DFT results

According to PET-OMAD-S (machine-learned potential), hexagonal Sc2La2Si3 (space group P-6m2, No. 187) has a C44 of 0.70 GPa. According to MACE-MPA-0 (machine-learned potential), tetragonal Ni5PtFeMn (space group P4/mmm, No. 123) has a C44 of 131.5 GPa, a polycrystalline Poisson's ratio ν (Hill average) of 0.282, a longitudinal wave speed cL in a polycrystal of 5.635 km s⁻¹, a S-wave velocity of the polycrystalline material of 3.106 km s⁻¹ and a Debye temperature from elastic constants of 450.0 K. At the SevenNet-0 (machine-learned potential) level, S (space group P3121) (remark: doubtful: it relaxed to a cell whose proportions differ from the given one's by over 8%) shows a C44 of 0.96 GPa and a polycrystalline Poisson's ratio ν (Hill average) of 0.277. Experimentally, S (amorphous, glassy) has a Poisson's ratio of 0.379 (273 K). At the PET-OMat-S (machine-learned potential) level, trigonal Sc2LuN3 (space group P-3m1, No. 164) shows a C44 of 141.5 GPa. At the PET-OMat-S (machine-learned potential) level, Pt3IrAl4 (space group R3) shows a C44 of 75.78 GPa. According to SevenNet-l3i5 (machine-learned potential), rhombohedral Zn3CdSSe3 (space group R3m, No. 160) has a C44 of 16.91 GPa, a polycrystalline Poisson's ratio ν (Hill average) of 0.348, a longitudinal wave speed cL in a polycrystal of 4.055 km s⁻¹, a S-wave velocity of the polycrystalline material of 1.960 km s⁻¹ and a Debye temperature from elastic constants of 226.6 K. At the PET-OMat-S (machine-learned potential) level, tetragonal Zn5S2Se2Te (space group I-4m2, No. 119) shows a C44 of 36.80 GPa, a polycrystalline Poisson's ratio ν (Hill average) of 0.291, a longitudinal wave speed cL in a polycrystal of 4.413 km s⁻¹, a S-wave velocity of the polycrystalline material of 2.397 km s⁻¹ and a Debye temperature from elastic constants of 278.8 K. At the MACE-MPA-0 (machine-learned potential) level, trigonal Nd2O2Te (space group P-3m1, No. 164) shows a C44 of 48.48 GPa, a polycrystalline Poisson's ratio ν (Hill average) of 0.271, a longitudinal wave speed cL in a polycrystal of 4.395 km s⁻¹, a S-wave velocity of the polycrystalline material of 2.464 km s⁻¹ and a Debye temperature from elastic constants of 294.0 K.